First-principles data

PET-OMat-S (machine-learned potential) run on ZrMnCoSn [F-43m] finished: volume = 15.4 Å³ per atom
DFT (PBEsol) run on Mn10FeCo [Cmmm], 2 + 2 superlattice (remark: doubtful) finished: volume = 10.6 Å³ per atom
MEAM (force field) run on Mn4FeCoNi2 [Pmmm], 1 + 1 superlattice finished: volume = 11.7 Å³ per atom
PET-OMAD-S (machine-learned potential) run on Ba3Ca3S5 [C2/m, monoclinic], 2 + 2 superlattice finished: volume = 28.9 Å³ per atom